First-principles data

PBEsol run on NiTe5 [P2/m] finished: DOS within ~0.4 eV of EF = 0.479 states/eV per atom